{"compound": "dissociative ionization of gaseous Ru(O)H into RuH + O⁺ + 2 e⁻ by electron impact", "method": "r2SCAN-D4//ωB97X-D3(BJ)", "remark": "not checked against measurements", "thermochemical threshold energy at 0 K [eV]": 19.04}
{"compound": "solid Sc(C8H16B)(C5HMe4)2 (C8H16B has SMILES [BH2-]1C2CCCC1CCC2, C5HMe4 has SMILES Cc1c(C)c(C)[cH-]c1C)", "system": "P-1 molecular crystal, primitive cell of 4 formula units, disorder represented by an ordered model", "method": "PBE0-D4//rev-vdW-DF2", "remark": "the same calculation in rev-vdW-DF2 missed its lab check on differences between like compounds", "static sublimation energy (no vibrations) [kJ/mol]": 120.4, "sublimation enthalpy at 298 K (estimated as the static energy minus 2RT) [kJ/mol]": 115.5, "D4 dispersion part of the static sublimation energy [kJ/mol]": 141.7}
{"compound": "EtCOOH adsorbed on hydroxylated monoclinic ZrO2(-111), with 4.5 bridging OH per nm²", "system": "coverage 0.75 per nm², intact", "method": "r2SCAN+rVV10", "remark": "at best metastable, as a reacted form is lower in r2SCAN+rVV10; a bond of the surface opens", "shortest bond from adsorbate O to surface Zr [Å]": 2.22, "shortest hydrogen bond (O-H···O, from the adsorbate's H to the acceptor) [Å]": 1.33, "largest change in O-H bond length on adsorption [Å]": 0.139, "largest change in C-O bond length on adsorption [Å]": -0.074}
{"compound": "an isolated pair of neutral O and Cu atoms", "system": "lowest electronic state found, relative to the separate atoms", "method": "scalar-relativistic ωB97M-V", "remark": "not checked against measurements", "interaction energy (0.125 Å apart) [eV]": 11086.2, "interaction energy (0.15 Å apart) [eV]": 7989.6, "interaction energy (0.2 Å apart) [eV]": 4521.5, "interaction energy (0.25 Å apart) [eV]": 2810.9, "interaction energy (0.3 Å apart) [eV]": 1882.1, "interaction energy (0.35 Å apart) [eV]": 1311.4}
{"compound": "Ir(C2H4)* on I-precovered Ir(111), 3.9 I nm⁻²", "system": "slab area 1.03 × 10⁻¹⁴ cm² per cell", "method": "RPBE//rev-vdW-DF2", "remark": "the same calculation in rev-vdW-DF2 missed its lab check on clean surfaces", "formation energy (against Ir(s), CH4(g) and H2(g)) [eV]": 2.76, "change in adsorption energy from the clean surface (positive if weaker) [eV]": 0.27}
{"compound": "an extra Al atom in amorphous SiOₓ with x = 1.5", "system": "charge +1, mean over cells", "method": "r2SCAN+rVV10 on r2SCAN geometries", "remark": "not checked against measurements; the glass is a bond-switching model", "barrier to migrate 10 Å from its lowest site [eV]": 2.03}
{"compound": "α-cristobalite SiO2(101) with 4.9 Si-H per nm²", "system": "etch step (*O)3SiH + HF(g) + HF(g) → (*O)3SiF + HF(g) + H2(g) (HF replacing H, with a second HF as the proton's relay), simulation box with 1.63 nm² in-plane area", "method": "rev-vdW-DF2//r2SCAN+rVV10", "remark": "not checked against measurements", "co-adsorption energy of both molecules before reaction (negative if bound) [eV]": -0.70, "reaction energy (from the separated reactants to the separated products) [eV]": -1.37, "reaction energy (from the separated reactants to the adsorbed products, before desorption) [eV]": -1.67, "desorption energy of both gaseous products [eV]": 0.30}
{"compound": "HF(ads) on surface-fluorinated wurtzite-structure ZnO(10-10) with 11.9 F per 100 Å²", "system": "coverage 0.75 per nm², reacted: split into F (on Zn) and H (on O), 1 F-H bond opened", "method": "ωB97M-V//r2SCAN+rVV10", "remark": "not checked against measurements; the surface is metastable, as it has a lower form; other products may be lower", "reactive adsorption energy from the gas (negative if exothermic) [eV]": -1.26}
{"compound": "fragmentation of an isolated Ni(CO)3(NH3) molecule into Ni(CO)3⁻ and NH3 upon electron attachment", "method": "B2GP-PLYP-D3(BJ)//ωB97X-D3(BJ)", "remark": "not checked against measurements; spin-contaminated", "thermochemical threshold energy at 0 K [eV]": 0.16}
{"compound": "Σ3 (111)[1-10] symmetric tilt grain boundary of CsCl-structured RuAl with substitutional P on Ru sites", "system": "1.62 solutes per nm² of boundary", "method": "r2SCAN + Landauer transport", "remark": "this method missed its lab check on pure metals' clean boundaries; may not be converged", "specific resistance added to the clean boundary's [fΩ m²]": 0.41, "specific resistance [fΩ m²]": 1.92, "mean electron reflection probability [%]": 72.7, "Landauer conductance per area [×10¹⁵ S/m²]": 0.3792}
{"compound": "Ir2P", "space_group": "#225", "method": "optB88-vdW//rev-vdW-DF2", "remark": "not checked against measurements", "formation energy (from solid Ir and black phosphorus) [eV per atom]": -0.3}
{"compound": "NiAl (CsCl-type) Σ7(321)[-111] STGB with S substituted for Ni", "system": "3.26 solutes per nm² of boundary", "method": "r2SCAN + Landauer transport", "remark": "this method missed its lab check on pure metals' clean boundaries; the solute changed the boundary's structure; may not be converged", "specific resistance added to the clean boundary's [fΩ m²]": 0.736, "specific resistance [fΩ m²]": 1.48, "mean electron reflection probability [%]": 60.7, "Landauer conductance per area [×10¹⁵ S/m²]": 0.4113}
{"compound": "dual cation-doped m-HfO2 (P21/c) with Y on 6.25% and Gd on 6.25% of cation sites and charge-compensating vacancies on 3.12% of O sites", "system": "stress-free, Hf28Y2Gd2O62 SQS supercell, one configuration", "method": "r2SCAN+rVV10", "density [g/cm³]": 9.600, "effective polar phonon frequency [cm-1]": 334}
{"compound": "hydrogenated amorphous silicon carbon nitride (SiCN:H) with 39 at.% H (model composition Si36N22C28H54)", "system": "reaction Si-CH3 + H2S → Si-SH + CH4 of one molecule with one Si-CH3 bond, final state of the reaction at one representative bond, initial d(Si–C) = 1.86 Å, attacked Si bound to 2 N + 2 C, leaving C to 3 H + 1 Si, initial angles to the bond at C = 110°, 111°, 112°", "method": "r2SCAN+rVV10", "remark": "the glass is a bond-switching model", "distance from the attacked Si to the molecule's S [Å]": 2.14}
{"compound": "indium zinc oxide (amorphous, 1 In per 5 Zn)", "system": "Zn atom (neighbours O at 1.92, 2.00 and 2.06 Å; H at 1.63 Å; nearest metal Zn at 2.58 Å; 1.63 Å from the defect) at an O vacancy holding one H (charge +1; as H on metal; the missing O was bonded to 4 Zn; nearest metals Zn at 1.9 Å, Zn at 2.0 Å, Zn at 2.0 Å, Zn at 2.8 Å and Zn at 3.1 Å)", "method": "r2SCAN ΔSCF", "remark": "not checked against measurements; a learned potential made the glass; without the cell's charged background, about 0.2 eV higher per unit of positive charge", "core-level Zn 2p binding-energy shift (relative to its element's mean in the defect-free film) [eV]": 0.51}
{"compound": "transition state of the gas-phase reaction Hf(CH3O)(MeCp)2(CH3) + SiH3NHSiH3 → Hf(N(SiH3)2)(CH3O)(MeCp)2 + CH4", "system": "singlet path; second reactant: a molecular model of an imide bridge; surface modeled: silicon nitride", "method": "ωB97X-D3(BJ)", "magnitude of the imaginary frequency [cm-1]": 1306, "Hf-Si distance (additional bond between the two reactants) [Å]": 3.21, "Hf-Si Mayer bond order (additional bond between the two reactants)": 0.13, "Hf-H distance (additional bond between the two reactants) [Å]": 2.04, "Hf-H Mayer bond order (additional bond between the two reactants)": 0.24, "O-Si distance (additional bond between the two reactants) [Å]": 2.05}
{"compound": "B-La co-doped wurtzite AlN with 8.33% B and 8.33% La on the cation sites", "system": "stress-free, Al40B4La4N48 SQS supercell, one configuration", "method": "hybrid DFT (HSE06)", "remark": "this method missed its lab check", "theoretical band gap (counting any defect levels) [eV]": 3.8}
{"compound": "amorphous 4:2:3 indium-gallium-zinc oxide", "system": "O atom (bonded to 2 In, 1 Ga and 1 Zn; 2.82 Å from the defect) at an O vacancy holding one H (charge -1; as H on metal; the missing O was bonded to 1 In, 1 Ga and 2 Zn; nearest metals In at 1.4 Å, In at 2.1 Å, In at 2.1 Å, Zn at 3.0 Å and Ga at 3.4 Å)", "method": "HSE06 on r2SCAN geometries", "remark": "such values missed their lab check; a learned potential made the glass; metals trap two of the electrons, and in HSE06 such forms are almost never as stable as charge +1", "quadrupole coupling C_Q of ¹⁷O [MHz]": -2.34}
{"compound": "gas-phase reaction YCl2(NiPr2) → YCl2 + NiPr2", "method": "a collision-limit estimate on ωB97M(2)//PBE0-D3(BJ)", "remark": "not checked against measurements", "log10 of an upper bound on the high-pressure rate constant in s⁻¹ (200 °C)": -22.5, "log10 of an upper bound on the high-pressure rate constant in s⁻¹ (300 °C)": -15.1, "log10 of an upper bound on the high-pressure rate constant in s⁻¹ (400 °C)": -9.9}
{"compound": "the aqueous cleavage of the Si-O bond of Si(OH)3-OSiH3 (a cluster model of SiO2) by OH⁻ with N(CH3)4⁺", "system": "3 further explicit waters, etchant at 1 mol/L, its parts already together, associative path", "method": "ωB97M-V/SMD//B3LYP-D4", "remark": "this method missed its lab check", "electronic energy of the reactant complex relative to the separated reactants [kJ/mol]": -95.7, "electronic energy of the first transition state relative to the separated reactants (Si-O forms) [kJ/mol]": -48.6, "electronic energy of the intermediate relative to the separated reactants (adduct) [kJ/mol]": -85.4, "electronic energy of the second transition state relative to the separated reactants (Si-O breaks) [kJ/mol]": -54.9, "electronic energy of the product complex relative to the separated reactants [kJ/mol]": -96.8}
{"compound": "amorphous silicon oxycarbide with 9% C and no H (modelled as Si42C10O64)", "system": "reaction Si-C + H2O → Si-OH + H-C of one molecule with one Si-C bond, at one 1.94 Å bond picked for a low transition state, with the attacked Si bonded to 3 O and 1 C, and the leaving C to 4 Si at angles of 106°, 110° and 114° to the bond", "method": "PBE0-D3(BJ) on r2SCAN+rVV10 geometries", "remark": "the same calculation in r2SCAN+rVV10 missed its lab check on reaction energies; the glass is a bond-switching model", "reaction energy (from the free gas and the empty glass, negative if favourable) [eV]": -1.33}
{"compound": "β-Ga2O3", "space_group": "C2/m", "system": "Te on O's site, on the O site with 3 Ga neighbours at a mean 1.91 Å, net spin 1 μB at charge +1 and 0 μB at charge 0", "method": "HISS", "remark": "one charge is never the lowest (negative U); this method missed its lab check", "transition level above valence band (+1/0) [eV]": 2.63, "transition level below conduction band (+1/0) [eV]": 2.76}
{"compound": "the gas-phase dissociative electron attachment e⁻ + HfFCl → HfF + Cl⁻", "method": "ωB97M-V//ωB97X-D3(BJ)", "remark": "not checked against measurements", "thermochemical threshold energy at 0 K [eV]": 1.43}
{"compound": "HfO2", "space_group": "#29", "system": "Pd interstitial (Pd_i)", "method": "DD-RSH-CAM", "remark": "a lower state may be missing; less sure for a partly filled d or f shell; a charge may not be stable; this method missed its lab check", "transition level above valence band (-2/-3) [eV]": 6.30, "transition level below conduction band (-2/-3) [eV]": 0.81, "transition level above valence band (-3/-4) [eV]": 6.31, "transition level below conduction band (-3/-4) [eV]": 0.79}